DFT results

At the hybrid DFT (HSE06) level, rhombohedral GeSe shows a density-of-states mass of the holes in HSE06 of 1.42 mₑ, a complexity factor of the holes in HSE06 of 13.3, a hole mass in HSE06, in the lightest direction of 0.20 mₑ, a hole mass in HSE06, in the heaviest direction of 0.53 mₑ, a least vertical distance from the holes' band to the next, near its edge, in HSE06 of 2.18 eV and an assured complexity factor of the holes in HSE06 of 13.2.